{"formula": "low-cristobalite SiO2(101) carrying 4.9 NH2 per 100 Å²", "case": "reaction N-H* + ZrCl4 → N-ZrCl3* + HCl (first ligand exchange), 1.63 nm² cell", "xc": "HSE06-D3(BJ)//r2SCAN+rVV10", "remark": "the surface is metastable, as it has a lower form", "theoretical gap of the thin slab with its surface states (before the step) [eV]": 6.05, "highest occupied level of the slab (before the step, relative to vacuum) [eV]": -6.70, "lowest unoccupied level of the slab (before the step, relative to vacuum) [eV]": -0.64, "theoretical gap of the thin slab with its surface states (at the transition state) [eV]": 4.93, "theoretical gap of the thin slab with its surface states (after the step, with any gaseous product gone) [eV]": 5.35, "highest occupied level of the slab (after the step, with any gaseous product gone, relative to vacuum) [eV]": -7.62}
{"formula": "Si(110) with a monolayer of H (one on each outermost Si atom)", "case": "etch step (*Si)SiF3 + H2O(g) → *SiH + SiF3(OH)(g) (H2O breaking the last Si-Si back bond; once the site has reacted with 2 HF), 1.25 nm² cell", "xc": "HSE06-D3(BJ)//r2SCAN+rVV10", "remark": "its k-points omit Γ, so the gap may be too wide; may include the relief of strain in an etched pit", "theoretical gap of the thin slab with its surface states (after the step, with any gaseous product gone) [eV]": 2.55, "highest occupied level of the slab (after the step, with any gaseous product gone, relative to vacuum) [eV]": -5.59, "lowest unoccupied level of the slab (after the step, with any gaseous product gone, relative to vacuum) [eV]": -3.03}
{"formula": "bare AlN(10-10)", "case": "etch step *AlCl + HCl(g) → *AlCl-Cl + H (on 1 N) (HCl splitting its H-Cl bond; once the site has reacted with 1 HCl), 0.93 nm² cell", "xc": "HSE06-D3(BJ)//r2SCAN+rVV10", "theoretical gap of the thin slab with its surface states (before the step) [eV]": 3.78, "highest occupied level of the slab (before the step, relative to vacuum) [eV]": -6.76, "lowest unoccupied level of the slab (before the step, relative to vacuum) [eV]": -2.98}
{"formula": "Ge(111), with one H on each top Ge atom", "case": "etch step (*Ge)SiI3 + I2(g) → *GeI + SiI4(g) (I2 breaking the last Si-Ge back bond), 1.25 nm² cell", "xc": "HSE06-D3(BJ)//r2SCAN+rVV10", "remark": "its k-points omit Γ, so the gap may be too wide", "theoretical gap of the thin slab with its surface states (before the step) [eV]": 1.82, "highest occupied level of the slab (before the step, relative to vacuum) [eV]": -5.10, "lowest unoccupied level of the slab (before the step, relative to vacuum) [eV]": -3.28, "theoretical gap of the thin slab with its surface states (after the step, with any gaseous product gone) [eV]": 1.82, "highest occupied level of the slab (after the step, with any gaseous product gone, relative to vacuum) [eV]": -5.14, "lowest unoccupied level of the slab (after the step, with any gaseous product gone, relative to vacuum) [eV]": -3.32}
{"formula": "β-Si3N4(10-10) functionalized with 4.5 NH2 and 4.5 NH per square nanometer", "case": "reaction NH2* + aniline → NHPh* + NH3 (surface group's replacement), 1.32 nm² cell", "xc": "r2SCAN+rVV10", "theoretical gap of the thin slab with its surface states (before the step) [eV]": 4.13, "theoretical gap of the thin slab with its surface states (after the step, with any gaseous product gone) [eV]": 4.01}
{"formula": "otherwise chlorine-terminated Si(001)-2×1 surface", "case": "reaction CH3* + H* → CH4(g) (recombinative desorption) at the two atoms of one dimer (Si-CH3 and Ge-H), 2.36 nm² cell", "xc": "HSE06-D3(BJ)//r2SCAN+rVV10", "remark": "its k-points omit Γ, so the gap may be too wide; the surface rearranged as it relaxed", "theoretical gap of the thin slab with its surface states (before the step) [eV]": 2.29, "highest occupied level of the slab (before the step, relative to vacuum) [eV]": -6.54, "lowest unoccupied level of the slab (before the step, relative to vacuum) [eV]": -4.25}